Simulation summary

Compound, Space group, Case, Theory, Remark, Result
Er2Co2Al, Immm, -, DFT-r2SCAN, 4f moments left out, maximum local magnetic moment 1.10 μB; μ_0M_s 0.00 T; modulus of the electron spin polarization P(EF) 0.00 %; min(E_non-FM) − EFM -16 meV per magnetic atom
BiCo2O6, P-31m, -, DFT-r2SCAN, the magnetic order is undecided, net spin moment 0.15 μ_B/atom
MnSnO4, Cmmm, -, r2SCAN+U, -, calculated minimum vertical gap between the valence and conduction bands 1.65 eV
MgTi4Co5, P4/mmm, (105) face, DFT-r2SCAN, -, surface energy per unit area 2.21 J m-2
Fe6CoGe, P4/mmm, -, DFT-r2SCAN, -, mass per unit volume 8.17 g/cc; formation energy ΔEcp relative to the most competing phases 31 meV per atom; energy of cohesion 4.64 eV atom⁻¹; Fermi-level density of states 0.56 per eV per atom
MnCo3Si4, R3, -, DFT-r2SCAN, -, net spin moment 0.25 μ_B/atom
Eu3Pd3ZnAs4, Pmmm, (112) surface, DFT-r2SCAN, -, workfunction 3.79 eV
calcium dioxide, I4/mmm, -, DFT-HSE06, -, calculated minimum vertical gap between the valence and conduction bands 5.05 eV
Cu5O2(PO4)2, P-1, -, r2SCAN+U+rVV10, -, net spin moment 0.00 μ_B/atom
ilmenite-type CuVO3, R-3, -, derived from the RPA on formation and cohesion (on r2SCAN's orbitals), -, RPA formation energy per O atom -3.02 eV
Mn5O8, C2/m, -, r2SCAN+U+rVV10, -, net spin moment 0.00 μ_B/atom
Ta3Ga2, P4/mbm, (310) face, DFT-r2SCAN, -, surface energy per unit area 2.61 J m-2
trinickel boride, Pnma, "(101) face, spin polarization neglected", DFT-r2SCAN, -, surface energy per unit area 2.47 J m-2
Cu2GaAlSe4, I-4, -, DFT-r2SCAN, -, shear modulus 32 GPa; Young's modulus of elasticity 83 GPa
MnCu3, Pm-3m, -, DFT-r2SCAN, -, ΔHf 0.01 eV atom⁻¹
magnesium orthotellurate, R-3, -, the RPA on formation and cohesion (on r2SCAN's orbitals), -, RPA cohesive energy 4.52 eV atom⁻¹; RPA formation energy -2.42 eV atom⁻¹